First-principles data

Calculations on Zr incorporated on the Ta sublattice (Zr_Ta) in C4 Ta1 Ti7 (R3m) (site fraction 1/4) with r2SCAN+rVV10 yield a density of states within about 0.4 eV of the Fermi level of 0.514 states/eV per atom.

With r²SCAN, we obtain for Y4CTe2 (P-1) a density of states within about 0.4 eV of the Fermi level of 0.602 states/eV per atom.

With r²SCAN, we obtain for Ru1 Te2 Zr6 (P-62m) a density of states within about 0.4 eV of the Fermi level of 0.736 states/eV per atom, a shear modulus (Hill average) of 61.27 GPa, a Young's modulus (Hill average) of 157.3 GPa, an elastic constant C11 of 198.2 GPa, an elastic constant C12 of 87.35 GPa and an elastic constant C13 of 83.35 GPa.

Calculations on Al3 Au1 Hf3 Ni1 Pd1 (P3) with AM05 yield a density of states within about 0.4 eV of the Fermi level of 0.572 states/eV per atom.

Calculations on In substituting for Si (4-fold site) in CoPdGe2Si2 (R3m) (1 in 8) with r²SCAN yield a density of states within about 0.4 eV of the Fermi level of 0.298 states/eV per atom.

With GGA-PBEsol, we obtain for S incorporated on the P sublattice (S_P) in P1 W3 (C2) (site fraction 1/8) a density of states within about 0.4 eV of the Fermi level of 0.601 states/eV per atom.

Calculations on Nb incorporated on the Hf sublattice (Nb_Hf) in Hf2 P1 Se2 (R-3m) (site fraction 1/14) with r2SCAN+D3(BJ) yield a density of states within about 0.4 eV of the Fermi level of 0.254 states/eV per atom.

Calculations on a neutral Ir monovacancy (V_Ir) (site 3 of 5) in Hf3 Ir12 Sc1 (P4/mmm) (32 atoms/cell) with GGA-PBEsol yield a density of states within about 0.4 eV of the Fermi level of 0.845 states/eV per atom.